DFT results

Compound, Method, Remark, Thermodynamic energy threshold E_thr at 0 K [eV]
the gas-phase ion-pair formation e⁻ + WO2Cl → WOCl⁺ + O⁻ + e⁻, PBE0-D3(BJ)//ωB97X-D3(BJ), not checked against measurements, 14.09